First-principles data

| Compound | Space group | System | Functional | Remark | Result |
|---|---|---|---|---|---|
| monoclinic aluminium niobate | - | uniaxial strain ∥ [010]: +1.5% | r2SCAN+D3(BJ) | - | calculated band gap 4.00 eV |
| delafossite ScCuO2 | R-3m | +4.5% biaxial strain in the (0001) plane | PBEsol+U | doubtful | hole mass (harmonic mean over directions) 1.903 m_e |
| Ag2CdSnSe3Te | Cm | - | N12 | - | lowest optical phonon at the zone centre (negative if imaginary) 28.98 cm⁻¹ |
| Cu2AlGaO4 | R-3m | - | r2SCAN+D3(BJ)-ATM | - | electron effective mass 0.57 m_e |
| SrCo2Ga5 | Immm | - | DFT (PBEsol) | - | lattice constant a 3.960 Å; lattice constant b 6.859 Å; lattice constant c 9.936 Å; density 6.819 g/cm³; mean distance to the nearest neighbour 2.443 Å |
| MgRh₄Al₃ | P4/mmm | - | r2SCAN meta-GGA | - | lattice constant a 4.235 Å; lattice constant c 6.002 Å; density 7.974 g/cm³; mean distance to the nearest neighbour 2.584 Å |
| Mg₃Hg₂SeTe₄ | R3m | - | MACE-MPA-0+D3(BJ) (machine-learned potential) | - | volume 32.7 Å³/atom |
| CsRbCdFeH6 | P3m1 | - | N12-SX | doubtful | hole mass (harmonic mean over directions) 9.320 m_e |
| In₄GaSb₂As₃ | Cm | - | PET-OMAD-S (machine-learned potential) | - | elastic Debye temperature 220.6 K |
| PbLa₂ZrO₆ | R32 | - | DD-RSH-CAM | - | calculated smallest direct gap 3.473 eV |
| GeSc₂Te₄ | I4̄ | - | r2SCAN meta-GGA | - | hole mass (harmonic mean over directions) 0.677 m_e |
| PtCo₄Al₅ | P4/m | - | r2SCAN meta-GGA | - | density of states within about 0.2 eV of the Fermi level 0.338 states/eV per atom; spin polarisation near the Fermi level 40.65 %; largest spin moment on one atom 0.645 μB |
| Co₄Al₃Ge | Pmmm | uniaxial strain ∥ [001]: -1% | DFT (PBEsol) | - | density of states within about 0.2 eV of the Fermi level 0.545 states/eV per atom; spin polarisation near the Fermi level 42.29 %; largest spin moment on one atom 0.407 μB; magnetocrystalline anisotropy (positive for an easy axis) 0.000 meV/atom; magnetocrystalline anisotropy per volume (positive for an easy axis) -0.003 MJ/m³; orbital moment of the most magnetic element 0.014 μB |
| MgIn2Se4 | I-4 | - | optPBE-vdW | - | volume 29.6 Å³/atom |
| Fe₂TeSeS₂ | Pm | biaxially strained by +3% in the (100) plane | DFT (PBEsol) | - | volume 16.5 Å³/atom |
| Zr₂WHf₂C₅ | R3̄m | - | PET-OMAD-S (machine-learned potential) | - | volume 11.9 Å³/atom |